DFT results

Q: What does r²SCAN give for wurtzite ZnTe (P63mc) (+2% biaxial strain in the (11-20) plane)?
A: The E(ε) − E(0) is 6.785 meV atom⁻¹ and the half-trace of the in-plane stress tensor (compression negative) is 1.875 GPa.

Task: estimate the PET-OMat-S (machine-learned potential) result for NaGaO2 (I-42d) (-3% biaxial strain in the (100) plane, other dimensions held).
Answer: E(ε) − E(0) 12.97 meV atom⁻¹ and half-trace of the in-plane stress tensor (compression negative) -5.476 GPa

Q: What does optB88-vdW give for CaBa3Te4 (Cmmm) ((001) in-plane biaxial strain of +1%)?
A: The E(ε) − E(0) is 1.632 meV atom⁻¹ and the half-trace of the in-plane stress tensor (compression negative) is 0.630 GPa.

Q: What does GFN1-xTB (tight binding) give for InGa3P3Sb (R3m) (+1% biaxial strain in the (0001) plane, other dimensions held)?
A: The E(ε) − E(0) is 2.375 meV atom⁻¹ and the half-trace of the in-plane stress tensor (compression negative) is 1.521 GPa.